* otherwise H-covered Si(001)-2×1 with rebonded SB steps, reaction GeH3Cl(g) → GeH3* + Cl* (dissociative adsorption) at two neighbouring rebonded atoms at a step's foot (bare Si and bare Si), 4.73 nm² cell: r2SCAN+rVV10 (remark: not checked against measurements) E_ads of the unreacted molecule (negative = bound) -0.42 eV, reaction energy with the separated reactants as the zero of energy, to the product -2.94 eV
* a-SiO₂ with 4.1 F atoms/nm², etch step (*O)2SiF2 + ClF3(g) → (*O)SiF3 + *OClF2 (ClF3 breaking the Si-O back bond; once the site has reacted with 1 HF), attack on the 1.60 Å bond of the Si with pre-reaction bonds to F (1.56, 1.57 Å) and O (1.60, 1.60 Å), in a cell of 1.45 nm²: rev-vdW-DF2//r2SCAN+rVV10 (remark: not checked against measurements; one patch of a glass that a learned potential made; one site of one small amorphous model; the surface is metastable, as it has a lower form) adsorption energy ΔE_ads of the unreacted species (more negative = more strongly bound) -0.37 eV, product energy minus the sum of the isolated reactant energies -0.33 eV, energy of reaction from isolated reactants to product at the most favorable site sampled -0.94 eV